Simulation summary

Formula, Case, Theory, Remark, Result
gas-phase reaction SiCl₄ + (CH₃)₃CNH₂ → SiCl₃NHC(CH₃)₃ + HCl, -, ωB97X-D3(BJ), -, "entropy of activation at 298 K and 1 bar (singlet pathway, from separated reactants) -173.2 J/(mol K); zero-point energy correction to the activation enthalpy from separated reactants (singlet pathway) 4.2 kJ mol⁻¹"
SiHCl₂ + CH₃Cl abstraction channel of the gas-phase SiHCl₃ + CH₃ reaction, -, ωB97X-D3(BJ), -, "entropy of activation at 298 K and 1 bar (doublet pathway, from separated reactants) -111.5 J/(mol K); ZPE(TS) − ΣZPE(isolated reactants) for the doublet path 10.9 kJ mol⁻¹"
gas-phase insertion SiH(N(CH3)2)3 + SiH2 → CH3N(CH3)Si(N(CH3)2)(SiH3)N(CH3)CH3, -, ωB97X-D3(BJ), -, "entropy of activation at 298 K and 1 bar (singlet pathway, from separated reactants) -161.1 J/(mol K); zero-point energy correction to the activation enthalpy from separated reactants (singlet pathway) 11.1 kJ mol⁻¹"
gas-phase reaction MoCl₄ + N₂H₄ → Mo(NH₂NH)Cl₃ + HCl, -, ωB97X-D3(BJ), -, "activation entropy ΔS‡ at 298 K and 1 bar (triplet pathway, relative to isolated reactants) -165.7 J/(mol K); ZPE(TS) − ZPE(separated reactants) for the triplet channel -4.7 kJ mol⁻¹"
gas-phase reaction TiCl4 + cyclo[CH2SiH2CH2SiH2] → Ti(CH2SiH2CH2SiH2Cl)Cl3, second reactant: a molecular model of a carbosilane ring of two Si; surface modeled: a low-k organosilicate, ωB97X-D3(BJ), "another of the model's groups binds in the highest saddle, which may lie too low", "entropy of activation at 298 K and 1 bar (singlet pathway, from separated reactants) -172.8 J/(mol K); zero-point energy correction to the activation enthalpy from separated reactants (singlet pathway) 6.4 kJ mol⁻¹"
vapor-phase SiH₄ addition to WO₂Cl₂ producing WO(SiH₃)(OH)Cl₂, -, ωB97X-D3(BJ), -, "entropy of activation at 298 K and 1 bar (singlet pathway, from separated reactants) -140.0 J/(mol K); zero-point energy correction to the activation enthalpy from separated reactants (singlet pathway) 0.4 kJ mol⁻¹"
gas-phase abstraction Cu(iPr-amd) + H → Cu(CH3CH(CH3)NC(CH2)NCH(CH3)CH3) + H2, "iPr-amd: N,N'-diisopropylacetamidinate", ωB97X-D3(BJ), -, "entropy of activation at 298 K and 1 bar (doublet pathway, from separated reactants) -99.4 J/(mol K); ZPE(TS) − ΣZPE(isolated reactants) for the doublet path -6.5 kJ mol⁻¹"
gas-phase protolysis CoCp2 + HI → CoCpI + CpH, -, ωB97X-D3(BJ), -, "activation entropy at 298 K and 1 bar (from separated reactants, quartet path) -124.3 J/(mol K); zero-point contribution to the activation enthalpy (from separated reactants, quartet path) 1.2 kJ/mol"